1. monoclinic LaPt₂PdSi₂ in C2/m, monoclinic: optB88-vdW N(E) within ~0.4 eV of EF 0.499 states/eV per atom
2. LaZn₂As₂, (101̄1)-oriented film, thickness ≈ 10 Å, indices referred to the ordered cell: HSEsol+SOC calculated energy gap 0.00 eV
3. tetragonal BaLaTi₂O₆ in P4/mmm, tetragonal, neutral titanium vacancy (V(Ti)), relative to the pure elements, supercell of 30 atoms: hybrid DFT (HSE06) (remark: doubtful: it includes the strain energy of another functional's geometry) formation enthalpy 6.26 eV
4. hexagonal ScCr₆Ge₆ in P6/mmm, hexagonal, (101̄1) surface plane, film 7.6 angstroms in thickness: DFT-PBEsol (remark: doubtful) spin polarization near the Fermi level 4.80 %, largest local magnetic moment (spin contribution) 0.976 μB
5. rhombohedral Sn₂SSe₃ in R3̄m, rhombohedral, two-dimensional crystal, number of layers: 1: MS-B86bl (remark: doubtful: it includes the strain energy of another functional's geometry) E_f -0.33 eV per atom
6. CaMg6Zn6 in P6/mmm, (10-11) surface, 8.4 Å film: DFT (r2SCAN) ⟨dNN⟩ 2.785 Å, extent of the slab's atomic coordinates along the surface normal 7.712 Å, minimum distance between any two atoms 2.591 Å
7. tetragonal Pd₂Si (dipalladium silicide) in P4/nmm, tetragonal, (100) surface plane, film 3.7 angstroms in thickness: DFT-PBEsol surface energy 1.45 J m⁻²
8. rhombohedral Mg₂BeCdS₄ in R3m, rhombohedral, cadmium-site indium (In(Cd)) (site 1 of 2), 1/6 substitution: DFT-PBEsol (remark: doubtful: the moment doesn't fit the electron count, so bands are partly filled on this k-mesh) calculated largest Eg near the Fermi energy 1.466 eV, calculated energy separation between the highest filled and lowest empty states 0.000 eV